Computed values

BaSrSe2O8 (#148) by DFT-PBEsol -> shear modulus (VRH average) 18.58 GPa, Hill Young's modulus EH 48.86 GPa, elastic stiffness constant C11 72.12 GPa, elastic stiffness constant C12 38.92 GPa